Computed values

Within RPBE, CsCl-type AlRu is found to have a (V − V_rev-vdW-DF2)/V_rev-vdW-DF2 for the relaxed structures of 2.9 %.
Within r2SCAN, C on Si's site next to interstitial Cu in alpha-quartz SiO2 (space group P3221) (charge +2, C1 symmetry, local vibrational mode: the 2nd highest of 2) (remark: its lab check passed, but had no case like this) is found to have a Δω_harm (¹²C→¹³C at defect C) of -36.9 1/cm.
A nearest-neighbor V_{N}–Si_{N} pair in beta-N4Si3 (ground-state configuration in each charge state) was studied in HSE06 (remark: not checked against measurements), where its relaxation volume (charge state +1, electron reservoir at the VBM) equals 10.3 Å³ and its trace of the relaxation volume tensor for q = +1, EF at the CBM equals 12.5 Å³.
Within PBEsol on HSE06 geometries, Zn on Ga's site in InGaZnO4 (space group P2/m) (Ga and Zn ordered in rows, charge +1, spin 1, about Cs symmetry, nucleus: Zn with 5 O at 1.93 to 2.18 Å, part of the defect, 2.07 Å from the atom with the most spin) (remark: the isotropic part lacks core polarization) is found to have an a_iso(⁶⁷Zn) of -13.7 MHz and an axial hyperfine parameter b(⁶⁷Zn) (where A∥ = a + 2b) of 3.48 MHz.
A substrate-free layer, 0.61 nm thick, parallel to the (111) plane of TiN (titanium nitride) (space group Fm-3m) (5-atomic-layer slab with two Ti-terminated surfaces) was studied in RPBE on rescaled r2SCAN geometries (remark: not checked against measurements), where its energy per atom relative to the bulk crystal at 0 K (excess atoms referenced to Ti metal) equals 0.327 eV/atom and its surface energy per nominal area at 0 K (excess atoms referenced to Ti metal) equals 1.65 J/m².
Within RPBE//rev-vdW-DF2, the reaction cyclo[C(CH2CH3)(O)CHCHCHCHCH]* → PhEt* + O* on Ru(0001) (PhEt: ethylbenzene) (remark: not checked against measurements) is found to have a ΔEr (each adsorbed species calculated separately) of -1.20 eV.
Within r2SCAN, the N_{i} defect in Al2Ti intermetallic (space group Cmmm) (in the setting with a < b) (remark: not checked against measurements) is found to have an E_f − E_f,min for N sites, Al-rich limit bounded by zero native defect formation energy of 0.00 eV, an E_f − E_f,min for N sites, Ti-rich limit bounded by zero native defect formation energy of 0.00 eV and a defect formation energy relative to the lowest-energy N site, with chemical potentials halfway between their extremes of 0.00 eV.
a substitutional Sb impurity at a lattice site 4.3 Å beneath the (111) surface of Rh was studied in RPBE on rescaled rev-vdW-DF2 geometries (remark: the same calculation in rev-vdW-DF2 missed its lab check on pure metals), where its ΔE for host + SbH3(g) → host with Sb in place of one Rh + 3/2 H2(g) + Rh(s) equals -1.29 eV.
Within HISS, As on O's site in monoclinic HfO2 (space group P21/c) (on the O site with 3 Hf neighbours at a mean 2.08 Å, net spin 1 μB at charge +2 and 0 μB at charge +1, in a metastable form at charge +1) (remark: it has rearranged away from the named sites; one charge is never the lowest (negative U); such barriers missed their lab check, and real ones can be far lower) is found to have a classical e⁻ capture barrier (CCD curve crossing, q_initial = +2) of 1.39 eV and a Marcus barrier for electron capture in charge state +2 of 1.35 eV.
the gas-phase ion-pair dissociation e⁻ + GeClI2 → GeClI⁺ + I⁻ + e⁻ was studied in r2SCAN-D4//ωB97X-D3(BJ) (remark: not checked against measurements), where its thermochemical threshold at 0 K equals 7.43 eV.
polar orthorhombic Hf0.5Zr0.5O2 (space group 29) with cation-site Y at 6.25% and compensating O vacancies on 1.56% of the O sublattice ((111) epitaxial film, biaxial strain of -3%, alloy modelled by one Hf15Zr15Y2O63 SQS, spatially uniform switching via a tetragonal structure) was studied in r2SCAN (remark: not checked against measurements), where its ferroelectric switching barrier equals 33.2 meV per formula unit, its energy difference between the reversed and initial states at fixed dopant positions equals 21.1 meV per formula unit and its half the switched polarization along c equals 50.5 μC/cm².
aqueous-phase [Ba(NH3)(OH)(H2O)6]+ (distorted square antiprismatic, singlet) was studied in ωB97M-V/SMD//B3LYP-D4 with no outer waters, where its E_HOMO equals -10.034 eV, its E(LUMO) (may correspond to a diffuse state) equals 0.284 eV, its solvation energy from a continuum solvent model equals -317.8 kJ/mol and its dipole moment in the center-of-mass frame equals 9.39 D.
the aqueous Ga–As oxidation reaction between Br2 and the Ga(OH)2(H2O)–AsH2 molecular cluster model of GaAs (1 M etchant, +3 explicit H2O, multi-step oxidation) was studied in PBE0-D3(BJ)/SMD//B3LYP-D4 (remark: this method missed its lab check; rough, as its top isn't a saddle; the metal has fewer neighbors than in many solids, so may react far more easily than its film; the metal may hold too few waters; ωB97M-V's barriers on metals are below measured ones), where its overall free-energy barrier ΔG‡ (25 °C, largest climb from the reactants or any earlier minimum) equals 14.4 kJ/mol and its log10 of the per-bond transition state theory rate in s⁻¹ at 25 °C in 1 M etchant equals 10.3.
Within rev-vdW-DF2, MoAl4 intermetallic (space group Cm) is found to have a highest phonon wavenumber, LO-TO splitting not included of 421 1/cm, a zero-point vibrational energy (ZPVE) of 0.045 eV/atom and a molar vibrational entropy at 298 K (per mole of formula units) of 122.7 J/(mol K).
An O atom (bonded to 2 In, 1 Ga and 1 Zn; 3.43 Å from the defect) at interstitial H (charge +1; as a hydroxyl; nearest metals Zn at 2.4 Å, In at 2.6 Å, In at 2.7 Å, Zn at 2.8 Å and Ga at 2.9 Å) in amorphous phase of In-Ga-Zn-O with 2:2:1 cation stoichiometry was studied in LAK on r2SCAN geometries (remark: such values missed their lab check; a learned potential made the glass), where its electric quadrupole coupling constant C_Q of the O-17 nucleus equals -3.11 MHz.
Ca5Pt3 intermetallic (space group I4/mcm) (r2SCAN-relaxed structure) was studied in r2SCAN, where its average Fermi velocity equals 4.94 ×10⁵ m/s.
gaseous Rh(Me-amd)3 (Me-amd: N,N'-dimethylacetamidinato) was studied in PBE0-D3(BJ), where its shortest Rh-N distance, centre to ligand equals 2.046 Å, its longest Rh–N coordination distance at the Rh center equals 2.053 Å, its central Rh atomic charge from intrinsic atomic orbitals equals 0.99 e and its QTAIM charge on the central Rh equals 1.21 e.
Within LAK on r2SCAN geometries, an In atom (bonded to 6 O at 2.13 to 2.42 Å) in amorphous In2O3 (a-In2O3) (pristine, quenched model 3) (remark: such values missed their lab check, which had only other elements; a learned potential made the glass) is found to have a ¹¹⁵In quadrupole coupling C_Q (eQV_zz/h) of 134 MHz.
Within r2SCAN+rVV10, the reaction MoCl5 → MoCl5* (between the inhibitors) at a full inhibitor layer of pivalic acid (bound by tBuCOOH → C5H9O* + O* + ½ H2; 2.6 per nm²) on bare Mo(110) (1.54 nm² cell) (remark: not checked against measurements; the adsorbed precursor is ionized, so this holds only at about one per cell; the top may be a constrained point on the way into the layer) is found to have a barrier height measured from the adsorbed state of 0.20 eV.
Within DD-RSH-CAM, the P_{N} defect in ordered Ga0.125Al0.875N (space group Cm) (ordered alloy, 2a site coordinated by 3 Al and 1 Ga at an average distance of 1.91 Å) is found to have a shortest P–N bond length, q = +6 of 1.70 Å, a displacement of P from the lattice site in charge state +6 of 1.65 Å, a shortest P–Al bond length, q = +1 of 2.21 Å, a displacement of P from the lattice site in charge state +1 of 0.00 Å, a shortest P–Al bond length, q = 0 of 2.19 Å and a displacement of P from the lattice site in charge state 0 of 0.04 Å.
InSb (space group F-43m) (in tension along [100], other stresses relaxed) was studied in r2SCAN, where its strain perpendicular to both the pulling direction and [010] at 30% axial extension equals -7.5 % and its strain perpendicular to both the pulling direction and [010] at 32.5% axial extension equals -8.5 %.
C15 LuNi2 (r2SCAN-relaxed structure) was studied in PBEsol + Boltzmann transport with a constant mean free path (remark: the same calculation in r2SCAN missed its lab check), where its apparent Hall density at T = 295 K based on the magnitude of the average RH equals 5.91 ×10²² cm⁻³ and its μH/λ at 295 K (mean free path λ in nm) equals 0.672 cm²/Vs.
An O atom (bonded to 3 Ga; 3.11 Å from the defect) at an O vacancy holding two H (charge +2; as one H on metal and a hydroxyl; the missing O was bonded to 3 Ga; nearest metals Ga at 1.8 Å, Ga at 1.9 Å, Ga at 2.4 Å, Ga at 3.1 Å and Ga at 3.5 Å) in amorphous Ga2O3 was studied in r2SCAN (remark: not checked against measurements; a learned potential made the glass; without the cell's charged background, about 0.2 eV higher per unit of positive charge; with the core hole its sign may differ), where its initial-state O 1s core-level shift (CLS) from the mean O binding energy in the defect-free film equals 0.39 eV and its O 1s binding energy shift without final-state effects, relative to the same atom in the absence of the defect equals 0.26 eV.
As-site O at the (111) ESF in GaAs (gallium arsenide) (space group F-43m) (charge state +1, relative to its bulk site on the lower-energy side of the polar fault) was studied in HSE06 on r2SCAN geometries (VASP) (remark: not checked against measurements; uncertain by about 0.005 eV from the potential step across the fault), where its segregation energy in a cubic-stacked layer 1.2 Å from the fault centre towards the cation face equals 0.018 eV and its site energy E_site in hexagonal (ABA) stacking at a distance of 2.0 Å from the central plane of the fault in the anion-face direction equals -0.056 eV.
Within r2SCAN, a nearest-neighbor V_{Y}–Ge_{Y} pair in C-type O3Y2 (most stable configuration on the diffusion path) (remark: a rival form or path lies close; not checked against measurements) is found to have a relaxation volume (charge state -2, electron reservoir at the VBM) of -4.1 Å³ and a trace of the relaxation volume tensor for q = -2, EF at the CBM of -12.8 Å³.
An O atom (of a hydroxyl; neighbours In at 2.07 Å (which has 5 O), Zn at 2.15 Å (4 O); H at 0.976 Å; 0.98 Å from the defect) at an O vacancy holding two H (charge +2; as one H on metal and a hydroxyl; the missing O was bonded to 2 In and 2 Zn; nearest metals Zn at 1.9 Å, In at 2.2 Å, In at 2.2 Å, Zn at 2.6 Å and Zn at 3.5 Å) in amorphous phase of In-Ga-Zn-O with 2:1:1 cation stoichiometry was studied in HSE06 on r2SCAN geometries (remark: such values missed their lab check; a learned potential made the glass), where its electric quadrupole coupling constant C_Q of the O-17 nucleus equals -5.73 MHz and its η (EFG) equals 0.87.
4H hexagonal BaCeO3 (stress-free) was studied in r2SCAN+rVV10 (remark: not checked against measurements; the 4H hexagonal cell's phonons weren't tested), where its energy with the perovskite phase taken as zero equals 698.8 meV per formula unit.
Zn on Si's site in zinc-blende SiGe (space group F-43m) (an ordered alloy, in its lowest form at each charge) was studied in HSE06 (remark: not checked against measurements), where its triply degenerate eigenvalue of the elastic dipole tensor (q = -2, EF = Ev, > 0 for dilatation of the crystal) equals 2.0 eV.
Within ωB97M-V/C-PCM//B3LYP-D4, the Si–Cl cleavage reaction of SiCl2(OH)-Cl with OH⁻ in water (3 additional explicit water molecules, 1 M etchant, direct pathway without an adduct, not the lowest path found) (remark: this method missed its lab check) is found to have an overall free-energy barrier ΔG‡ (25 °C, largest climb from the reactants or any earlier minimum) of 61.1 kJ/mol.
Within transition-state theory on r2SCAN+rVV10 (no better than guessing on published processes), the initial uptake of MoOF4 after the inhibitor acetylacetone (enol) (100 Pa; a layer with a one-molecule gap in each cell wherever it stays) on clean molybdenum (110) versus OH-terminated amorphous SiO2 (4.1 OH/nm²) (precursor partial pressure 10 Pa) (remark: this method missed its lab check on sticking probabilities; first steps on ideal surfaces, not a film's selectivity; one patch of a glass that a learned potential made; the slab has a lower form; this approach missed its lab check on selectivity; uptake on Mo(110) may be too high) is found to have an orders of magnitude by which uptake on Mo(110) is faster than on SiO2 at 250 °C of 0.0, an orders of magnitude by which uptake on Mo(110) is faster than on SiO2 at 400 °C of 0.5 and an orders of magnitude by which uptake on Mo(110) is faster than on SiO2 at 550 °C of 1.1.
the Σ77 (8-23)[11-2] symmetric tilt grain boundary in diamond-cubic Si was studied in r2SCAN (remark: from thin grains and few k-points, so it can be tenths of an eV off), where its computed band gap equals 1.21 eV.
Within ωB97X-D3(BJ), gaseous RhMe(CO)4⁺ (doublet, cation of: tetracarbonyl(methyl)rhodium) is found to have a Hirshfeld charge q(Rh) of 0.38 e, a q_Hirshfeld(CH₃) of -0.04 e, an algebraically smallest Hirshfeld charge of an individual carbon monoxide ligand of 0.15 e, a most positive Hirshfeld charge on a single CO ligand of 0.17 e, a Hirshfeld spin population on the Rh atom of 0.75 and a CH3 spin population (Hirshfeld) of 0.03.